Computed values

DFT (LDA) predicts that NiSn2 (Pnma) (remark: doubtful: it includes the strain energy of another functional's geometry) has an E_form of -0.19 eV per atom. DFT (r2SCAN) predicts that CHf3N2Nb (Imm2) has an E_form of -1.27 eV per atom.